## Ca5Au4Ga (space group P4/mmm)
SevenNet-0 (machine-learned potential) results
volume: 25 Å^3/atom

## MgPb3TeS2Se (space group P1), at a pressure of 1.5 GPa
SCAN0 results
calculated minimum direct band gap: 2.289 eV